Computed values

| compound | space group | method | result |
|---|---|---|---|
| Ca3ZrNb2N6 | C2/m | r²SCAN | shortest Nb–N bond length 2.19 Å; shortest Zr–N bond length 2.24 Å; shortest Ca–N bond length 2.41 Å |
| Ba4Mg3Al | P4/mmm | r²SCAN | shortest Ba–Al bond length 3.61 Å; shortest Ba–Mg bond length 3.77 Å |
| Sr2ZnFeO6 | Fm-3m | r²SCAN+U | shortest Fe–O bond length 1.85 Å; shortest Zn–O bond length 2.02 Å; shortest Sr–O bond length 2.74 Å |
| BaZn2F6 | C2/m | r²SCAN | shortest Zn–F bond length 1.96 Å; shortest Ba–F bond length 2.59 Å |
| Ra2PtH6 | Cmce | r²SCAN | shortest Pt–H bond length 1.65 Å; shortest Ra–H bond length 2.73 Å |
| RbNa2Np2O7 | P-1 | r²SCAN+U | shortest Np–O bond length 1.93 Å; shortest Na–O bond length 2.26 Å; shortest Rb–O bond length 3.04 Å |
| BaF3 | P21/m | r²SCAN | nearest-neighbour spacing d(F–F) 1.99 Å; shortest Ba–F bond length 2.60 Å |
| SrAs4 | P41212 | r²SCAN+rVV10 | nearest-neighbour spacing d(As–As) 2.42 Å; shortest Sr–As bond length 3.07 Å |
| Sc3Cu4Sn2 | P-62m | r²SCAN | nearest-neighbour spacing d(Cu–Cu) 2.55 Å; shortest Sc–Cu bond length 2.63 Å; shortest Cu–Sn bond length 2.68 Å |
| NaGa(SeO4)2 | C2/m | r²SCAN | shortest Se–O bond length 1.60 Å; shortest Ga–O bond length 1.93 Å; shortest Na–O bond length 2.40 Å |
| Zr2PdZn6 | P-3m1 | r²SCAN | shortest Pd–Zn bond length 2.49 Å; shortest Zr–Zn bond length 2.93 Å |
| LiAuI3 | P-1 | r²SCAN+rVV10 | shortest Au–I bond length 2.61 Å; shortest Li–I bond length 2.86 Å |